Calculated properties

InGaZnO<sub>4</sub> in the amorphous phase, In atom (bonded to 6 O at 2.08 to 2.54 Å), defect-free, quenched sample 2 by r2SCAN with semicore states (remark: such values missed their lab check, which had only other elements; a learned potential made the glass; the sign means little, as η is near 1) => quadrupole coupling C_Q of ¹¹⁵In -123 MHz